r²SCAN+rVV10 predicts that AgInGa4Te8 (C2) (at 300 K) has a lattice thermal conductivity along the a axis within a single 100 nm grain of 1.4 W/(m·K), a grain-interior phonon thermal conductivity parallel to b at 100 nm grain size of 1.5 W/(m·K) and a lattice thermal conductivity along the c axis within a single 100 nm grain of 1.4 W/(m·K).